| formula | system | functional | remark | energy with respect to 0.875 CaTiO₃ + 0.125 KNbO₃ in their perovskite phases [meV per formula unit] |
|---|---|---|---|---|
| perovskite CaTiO₃:K,Nb with 1 K_Ca and 1 Nb_Ti per 8 formula units | one quasi-random cell, stress-free | GGA-PBEsol | not checked against measurements; the perovskite cell's tilts and polarity may come from its cation order | 81.5 |